DFT results

tetragonal YPtAg₂ (space group I4/mmm, #139), (100) slab, 8.0 Å film
functional: r2SCAN+SOC
density of states within about 0.2 eV of the Fermi level: 0.499 states/eV per atom

monoclinic Sn₂TeSe₆ (space group C2/m, #12), atomically thin sheet, 1 layer
functional: vdW-DF-C09
cleavage energy: 0.41 J/m2

tetragonal FePt₂Ni (space group I4̄m2, #119), (100) slab, 3.7 Å film
functional: HISS
density of states within about 0.2 eV of the Fermi level: 0.308 states/eV per atom
largest spin moment on one atom: 3.574 μB

orthorhombic SrCaMgP₂ (space group Cmc2₁, #36), (110) slab, 8.2 Å film
functional: LDA
ionization potential: 3.33 eV

In4N3As (space group P3m1), neutral N vacancy (site 1 of 3), 32-atom cell, from the pure elements
functional: HSE06
remark: doubtful: it includes the strain energy of another functional's geometry
formation energy: 1.38 eV

Mo2GaB (space group P63/mmc), (11-20) surface, 7.7 Å film
functional: PET-MAD-S 1.6 (machine-learned potential)
surface energy: 2.89 J/m2

RbTe (space group Pbam), neutral Te interstitial, 32-atom cell
functional: DD-PBE0
computed widest gap near the Fermi level: 1.925 eV
computed gap between filled and empty levels: 1.925 eV

Cu₅Zn₂Al, (100) slab, about 7 Å thick ({110} on the underlying tetragonal axes), with Ga for the outermost Al
functional: HISS
remark: doubtful
density of states within about 0.2 eV of the Fermi level: 0.282 states/eV per atom

hexagonal Bi₂Ge₃O₉ (space group P6₃/m, #176), substitutional Cd on the Bi site, 1 in 4
functional: r2SCAN
remark: doubtful
mean distance from the doped site to its 3 nearest neighbours: 2.253 Å

In2SnGeTe4 (space group P2/m)
functional: mBEEF
density of states within about 0.4 eV of the Fermi level: 0.394 states/eV per atom

tetragonal HfAuAg (space group P4/nmm, #129)
functional: LAK
density of states within about 0.4 eV of the Fermi level: 0.375 states/eV per atom

tetragonal Pu₂Pt₂In (space group P4/mbm, #127), (100) slab, 11.3 Å film
functional: optB86b-vdW
remark: not the ground state
density of states within about 0.2 eV of the Fermi level: 3.122 states/eV per atom
spin polarisation near the Fermi level: 82.05 %
largest spin moment on one atom: 5.339 μB

NiSi₂, (311) slab, about 15 Å thick
functional: HSE06
computed band gap: 0.00 eV

rhombohedral ordered In₀.₂₅Ga₀.₂₅Al₀.₅P (space group R3m, #160)
functional: r2SCAN
computed widest gap near the Fermi level: 1.531 eV
computed gap between filled and empty levels: 1.531 eV

tetragonal Pd₂Ni (space group I4/mmm, #139), (001) slab, 5.4 Å film
functional: WC
magnetic moment: 0.51 μB/atom

ZrAuGa, (110) slab, about 13 Å thick
functional: LDA
work function: 3.77 eV